Calculated properties

a-InZnO (In:Zn = 2:1), In atom (neighbours O at 2.05, 2.09, 2.18, 2.29 and 2.34 Å; nearest metal In at 3.20 Å; 2.47 Å from the defect) at an O vacancy (charge +2; the missing O was bonded to 4 In and 1 Zn; nearest metals In at 2.3 Å, In at 2.3 Å, Zn at 2.4 Å, In at 2.4 Å and In at 2.5 Å) by r²SCAN (remark: such values missed their lab check, which had only other elements; a learned potential made the glass) -> ¹¹⁵In NMR quadrupolar coupling parameter C_Q -295 MHz, η_Q 0.66
a-InGaO (In:Ga = 3:1), In atom (neighbours O at 2.11, 2.14, 2.15, 2.20, 2.24 and 2.30 Å; nearest metal Ga at 2.96 Å; 3.69 Å from the defect) at interstitial H (charge +1; as a hydroxyl; nearest metals In at 2.7 Å, In at 2.7 Å, In at 2.8 Å, In at 2.9 Å and In at 3.0 Å) by LAK on r²SCAN geometries (remark: such values missed their lab check, which had only other elements; a learned potential made the glass; includes a lasting rearrangement of the glass) -> ¹¹⁵In NMR quadrupolar coupling parameter C_Q 174 MHz, η_Q 0.22